An O atom (neighbours Ga at 1.83 Å (which has 4 O), Ga at 1.92 Å (4 O), In at 2.06 Å (5 O); 1.38 Å from the defect) at an O vacancy (charge +2; the missing O was bonded to 1 In, 2 Ga and 1 Zn; nearest metals Ga at 2.1 Å, Ga at 2.2 Å, In at 2.5 Å, Zn at 2.8 Å and Ga at 3.7 Å) in underdense amorphous InGaZnO<sub>4</sub> of density 5.53 g/cm³ was studied in HSE06 on r²SCAN geometries (remark: such values missed their lab check; a learned potential made the glass), where its C_Q(¹⁷O) equals 4.90 MHz and its electric-field-gradient (EFG) asymmetry η equals 0.15.
An O atom (bonded to 3 Ga; 2.53 Å from the defect) at an O vacancy holding two H (charge +2; as one H on metal and a hydroxyl; the missing O was bonded to 1 In and 2 Ga; nearest metals Ga at 1.6 Å, In at 2.1 Å, Ga at 2.7 Å, Ga at 3.0 Å and In at 3.2 Å) in amorphous In-Ga mixed oxide with a molar In-to-Ga ratio of 1:1 was studied in HSE06 on r²SCAN geometries (remark: such values missed their lab check; a learned potential made the glass), where its C_Q(¹⁷O) equals 4.68 MHz.
An O atom (bonded to 4 In at 2.16 to 2.23 Å) in amorphous In-Ga-Zn oxide (In:Ga:Zn = 3:1:2) (defect-free, quenched sample 6) was studied in HSE06 on r²SCAN geometries (remark: such values missed their lab check; a learned potential made the glass), where its C_Q(¹⁷O) equals 3.01 MHz.
An O atom (bonded to 3 In and 1 Ga at 2.10 to 2.19 Å) in amorphous In-Ga oxide (In:Ga = 3:1) (defect-free, quenched sample 4) was studied in HSE06 on r²SCAN geometries (remark: such values missed their lab check; a learned potential made the glass), where its C_Q(¹⁷O) equals -1.65 MHz.
Within HSE06 on r²SCAN geometries, an O atom (bonded to 1 In, 1 Ga and 2 Zn; 2.84 Å from the defect) at interstitial H (charge -1; as H on metal; nearest metals Zn at 1.6 Å, In at 2.1 Å, Ga at 2.7 Å, Zn at 2.8 Å and In at 3.2 Å) in amorphous 2:1:1 indium-gallium-zinc oxide (remark: such values missed their lab check; a learned potential made the glass; usually not the lowest form at this charge) is found to have a C_Q(¹⁷O) of 3.29 MHz.
Within HSE06 on r²SCAN geometries, an O atom (bonded to 4 In at 2.10 to 2.23 Å) in In<sub>2</sub>O<sub>3</sub> in the amorphous phase (defect-free, quenched sample 3) (remark: such values missed their lab check; a learned potential made the glass) is found to have a C_Q(¹⁷O) of 2.56 MHz.
Within LAK on r²SCAN geometries, an O atom (bonded to 2 In and 2 Zn; 3.27 Å from the defect) at an O vacancy holding one H (charge +1; as H on metal; the missing O was bonded to 3 In; nearest metals In at 2.1 Å, In at 2.2 Å, In at 2.9 Å, In at 3.5 Å and Zn at 3.6 Å) in amorphous In-Zn mixed oxide with a molar In-to-Zn ratio of 1:5 (remark: such values missed their lab check; a learned potential made the glass) is found to have a C_Q(¹⁷O) of 1.91 MHz.
An O atom (bonded to 4 In; 2.74 Å from the defect) at an O vacancy holding two H (charge 0; as two H on metals; the missing O was bonded to 3 In and 1 Zn; nearest metals In at 2.1 Å, In at 2.1 Å, In at 2.1 Å, In at 3.3 Å and In at 3.8 Å) in amorphous 4:1:1 indium-gallium-zinc oxide was studied in LAK on r²SCAN geometries (remark: such values missed their lab check; a learned potential made the glass; includes a lasting rearrangement of the glass), where its C_Q(¹⁷O) equals 1.32 MHz.